Computed values

CHGNet 0.3.0+D3(BJ) (machine-learned potential) run on AlN3Sc2 in P-3m1, -0.8% uniaxial strain along [0001] (remark: without LO-TO splitting) finished: highest phonon wavenumber at q = 0 (without LO–TO splitting) = 660 cm^-1